| formula | space group | functional | twist of the spin spiral, by the generalised Bloch theorem [° per nm] |
|---|---|---|---|
| FeAlRh2O6 | P-6m2 | LDA+U | 758 |
| MnFe3In4O12 | Pmma | LDA+U | 225 |